We ran LDA (VWN) on PdSn₅ (Fmmm) and found that its electronic DOS in a window of about ±0.4 eV centered on the Fermi energy is 0.443 states/eV per atom.

We ran r²SCAN+SOC on a Li dopant on a Zr site in ZrS (P4/nmm) (25% Li substitution) and found that its electronic DOS in a window of about ±0.4 eV centered on the Fermi energy is 0.437 states/eV per atom.

When the (11-20) surface of Pd2AuCuSn4 (P-3m1) (10.3 Å film) is calculated with DFT (PBEsol), the calculated bandgap is 0.00 eV.

We ran r²SCAN+rVV10+SOC on a neutral missing N atom (site 1 of 3) in Hf₅TiC₃N₃ (P3m1) (36-atom cell, chemical potentials of the pure elements) (remark: doubtful: it includes the strain energy of another functional's geometry) and found that its defect formation energy is 3.09 eV.

We ran r²SCAN+rVV10 on a Ta dopant on an Al site in chalcopyrite CuAlTe₂ (1 out of 8) and found that its substitutional energy is 2.53 eV.

When a Ru dopant on an Ag site in 3R-AgInO₂ (1 out of 7) is calculated with r2SCAN meta-GGA, the cell spin magnetic moment is 3.074 μB.

When Ag₂Cu₇ (Immm) is calculated with DFT (PBEsol), the electronic DOS in a window of about ±0.2 eV centered on the Fermi energy is 0.274 states/eV per atom, the polycrystalline shear modulus in the Voigt-Reuss-Hill approximation is 36.53 GPa, the Young's modulus E in the Hill approximation is 101.3 GPa, the ν_VRH is 0.387, the longitudinal wave velocity of the polycrystalline aggregate is 4.524 km s⁻¹ and the isotropic aggregate VS is 1.943 km s⁻¹.

When the (001) surface plane of Na₂ThAg₂Se₄ (C2/m) (thickness t = 20.8 Å) is calculated with HISS, the calculated bandgap is 2.37 eV.

We ran HSE06 hybrid DFT on the (010) surface plane of Ca₂ScBiO₆ (P2₁/c) (thickness t = 5.8 Å) and found that its calculated minimum direct energy gap is 3.082 eV.

When a Ge dopant on a Sn site in Hf₄NiSn (P4/mcc) (1 out of 4) is calculated with rev-vdW-DF2, the electronic DOS in a window of about ±0.4 eV centered on the Fermi energy is 1.048 states/eV per atom.

We ran r2SCAN meta-GGA on a S dopant on an O site (site 1 of 2) in Ba₂SrO₃ (Fddd) (1 out of 12) and found that its calculated maximum gap around the Fermi energy is 2.773 eV and its calculated energy of the lowest unoccupied state relative to the highest occupied state is 2.773 eV.

When the (110) surface plane of rock-salt SnAs (thickness t = 8.1 Å) is calculated with r2SCAN meta-GGA (remark: doubtful), the electronic DOS in a window of about ±0.2 eV centered on the Fermi energy is 0.491 states/eV per atom.

We ran PET-OMat-S (machine-learned potential) on a neutral missing Co atom (next to 8 Ga) in Co₄ZnGa₃ (P4/mmm) (32-atom cell, chemical potentials of the pure elements) and found that its defect formation energy is 0.52 eV.

We ran DFT-LDA on Mg₃HfZr₂Ni₃ (Amm2) (remark: doubtful: it includes the strain energy of another functional's geometry) and found that its formation energy per atom is -0.19 eV/atom.

We ran HSE06 hybrid DFT on a C dopant on a N site (site 4 of 4) in Ta₃W₄N₇ (P-6m2) (14.3% C substitution) and found that its electronic DOS in a window of about ±0.4 eV centered on the Fermi energy is 0.274 states/eV per atom.

We ran DFT (PBEsol) on the (010) surface plane of Li₃BrI₂ (Imm2) (thickness t = 13.1 Å) and found that its surface formation energy is 0.15 J m-2.

We ran HSE06 hybrid DFT on the (110) surface of Ba2Se3 (I41md) (6.4 Å film) and found that its ionization energy is 4.56 eV.

We ran r2SCAN meta-GGA on the (110) surface of Ta4NbW (P4/mmm) (6.9 Å film) and found that its surface formation energy is 2.66 J m-2.

When a (110) film of PbO2 (about 9 Å thick) is calculated with HSE06 hybrid DFT (remark: doubtful: this k-mesh is coarse for a metal), the ionization energy is 7.92 eV.

We ran PBEsol+DMFT on VReMoO8 (P3m1) and found that its long-time d-shell moment in the paramagnet (maximum over sites) is 1.796 μB and its max. d-shell μ_inst is 2.099 μB.

We ran r2SCAN meta-GGA on the (11-20) surface of MgAlB4 (P6/mmm) (7.6 Å film) and found that its WF is 4.65 eV.

We ran r2SCAN meta-GGA on a sheet of ZrS₂ and found that its CBM depth below vacuum is 5.23 eV.

When a sheet of InGaSSe (P3m1) (4 layers) is calculated with rVV10 (remark: doubtful), the CBM depth below vacuum is 5.60 eV.

When the (100) surface plane of CaRh₂GaGe (I4mm) (thickness t = 6.2 Å) is calculated with SG4, the electronic DOS in a window of about ±0.2 eV centered on the Fermi energy is 0.647 states/eV per atom.

We ran r²SCAN+rVV10 on MgAsSe₃ (R-3) and found that its calculated bandgap is 1.83 eV.

When Ti9NbZn2 (P4/mmm) is calculated with r2SCAN meta-GGA, the electronic DOS in a window of about ±0.4 eV centered on the Fermi energy is 1.228 states/eV per atom.

When Mo₄ReS₉Te (Cm) is calculated with SCAN+rVV10 (remark: doubtful: it includes the strain energy of another functional's geometry), the formation energy per atom is -0.79 eV/atom.

We ran r²SCAN+D3(BJ)-ATM on the (110) surface plane of Ti₄RuAg (P4/mmm) (thickness t = 8.5 Å) and found that its WF is 4.12 eV.

When the (100) surface plane of SrPtAuSn₂ (P4/nmm) (thickness t = 7.0 Å) is calculated with r2SCAN meta-GGA, the average nearest-neighbour interatomic distance is 2.831 angstrom, the geometric slab thickness excluding atomic radii is 5.166 angstrom and the shortest interatomic distance is 2.615 angstrom.

We ran r2SCAN meta-GGA on the (010) surface plane of Au₃Cu₂In (Cmmm) (thickness t = 19.4 Å) and found that its calculated bandgap is 0.00 eV.

When Mn substituting for Ge (site 1 of 2) in Ge (P43212) (1 in 48) is calculated with r²SCAN+rVV10 (remark: doubtful: it includes the strain energy of another functional's geometry), the substitutional energy is 1.38 eV.

We ran GAM on a sheet of Mg2Al2Se3Te2 (P-3m1) (1 layer) and found that its ionization energy is 4.91 eV.